DFT results

PbZnSSe (P4/mmm) by PBEsol -> lattice parameter along the a axis 3.950 Å, c lattice constant 5.746 Å, ρ 7.106 g/cm^3, mean nearest-neighbour (NN) spacing 2.793 Å
L10 FeNi (P4/mmm, #123), -1% biaxial strain parallel to (001) by PBEsol -> lattice parameter along the a axis 2.449 Å, c lattice constant 3.558 Å, ρ 8.916 g/cm^3, mean nearest-neighbour (NN) spacing 2.449 Å, minimum first-shell coordination distance d_min of Fe 2.449 Å, longest center-to-vertex distance in the Fe coordination polyhedron 2.482 Å; vs observed: unstrained FeNi (tetrataenite, P4/mmm): density = 8.275 g/cm³ (calculated from cell); unstrained FeNi (tetrataenite, tetraauricupride type, P4/mmm): a = 2.533, c = 3.582 Å (primitive tetragonal cell, Z=1)